Calculated properties

In the lab, Ni2B (CuAl2 type, I4/mcm) shows a density of 7.9 g/cm³. r²SCAN gives Ni$_{2}$B in P6$_{3}$/mmc a density of 7.813 g/cm³, an average nearest-neighbour interatomic distance of 1.999 Å, a lattice parameter a of 2.574 Å, a lattice parameter c of 9.496 Å and an average Ni-site bond length (3 nearest neighbors) of 1.999 Å.

LDA gives MoCu$_{2}$Ag in P4/mmm (remark: doubtful: it includes the strain energy of another functional's geometry) a heat of formation of 0.2 eV/atom.

PET-OMat-S (machine-learned potential) predicts that RhNiCu$_{6}$ in P4/mmm (remark: without LO-TO splitting) has a highest Γ-point phonon frequency of 251 cm-1.

GGA-PBEsol predicts that Pb2SSe in C2/m has a mean atomic volume of 27 A^3/atom.